Task: estimate the r²SCAN+rVV10 result for RuOI2 [Immm].
Answer: volume 24.4 Å³ per atom